First-principles data

Compound  Space group  System  Theory  Remark  Result
NiAl  Pm-3m  (2 2 -1) surface, unreconstructed, vicinal to (110), lowest-energy edge termination in PBEsol at midway chemical potentials, whose least coordinated atom is Al with 7 neighbours, with 0.5 more Al atoms per period than the crystal and its terraces would have  DFT-PBEsol  not checked against measurements  γ_surf (chemical potentials midway between the pure elements' limits) 2.04 J/m^2
4H-SiC  -  nitrogen-oxygen pair (N_{i}–O_{i}), 4H polytype, charge +1, Cs symmetry, local vibrational mode: the highest of 5 found about its light atoms  DFT (r2SCAN)  -  fractional contribution of the defect's nitrogen atom to the kinetic energy of the mode 0.73; kinetic energy distribution (KED) fraction for one carbon atom 1.44 Å from the defect's nitrogen 0.17; kinetic energy distribution (KED) fraction for one silicon atom 1.63 Å from the defect's nitrogen 0.06; fractional contribution of the defect's oxygen atom to the kinetic energy of the mode 0.04; tilt of the defect N atom's oscillation direction away from the c-axis 8 degrees